formula  space group  system  theory  remark  isotropic ²⁹Si hyperfine coupling a [MHz]  axial ²⁹Si hyperfine coupling b (A∥ = a + 2b) [MHz]
beta-silicon nitride  #176  substitutional gallium impurity at the silicon site, charge 0, spin 1/2, about Cs symmetry, nucleus: Si with 4 N at 1.72 to 1.74 Å, 4.22 Å from the atom with the most spin, mean of 2 alike  HSE06  the isotropic part lacks core polarization  1.37  -0.18
diamond cubic Si  Fd-3m  Sn on Si's site next to interstitial N, charge 0, spin 1/2, about Cs symmetry, nucleus: Si with 3 Si at 2.34 to 2.37 Å and 1 Sn at 2.64 Å, 5.77 Å from the atom with the most spin  PBEsol on HSE06 geometries  sensitive to the k-mesh; the isotropic part lacks core polarization  -78.1  -7.09
4H-silicon carbide  -  silicon monovacancy, 4H polytype, charge -2, spin 1, on the quasi-cubic site of Si, about Cs symmetry, nucleus: Si with 4 C at 1.82 to 1.91 Å, 3.68 Å from the atom with the most spin, mean of 4 alike  HSE06  not fully relaxed; the isotropic part lacks core polarization  13.8  0.32
α-quartz silica  #154  carbon-oxygen pair (C_Si–O_i), charge +1, spin 1/2, about C1 symmetry, nucleus: Si with 4 O at 1.61 to 1.62 Å, 2.97 Å from the atom with the most spin  DD-PBE0 on HSE06 geometries  the isotropic part lacks core polarization  0.28  -0.50